crystal	symmetry	method	result
tetragonal Ca2FePt4Ge3	P-4m2	DFT-r2SCAN	mean Bader charge on calcium atoms 1.45 e; mean Bader charge on iron atoms 0.65 e; mean Bader charge on platinum atoms -1.11 e; mean Bader charge on germanium atoms 0.30 e
SrPdSn2	Cmcm	DFT-r2SCAN	CIELAB lightness L* 73; colour parameter a* 1; color parameter b* -4; metric chroma C*ab 4
monoclinic C8H8CdN6S2	P2_1/c	DFT-HSE06	computed minimum direct band gap 5.42 eV; computed band gap in the presence of spin-orbit coupling 5.41 eV
tetragonal Ba2Pb2Cu2TaO8Cl	P4/mmm	DFT-r2SCAN	hole effective mass in the ab plane 0.51 mₑ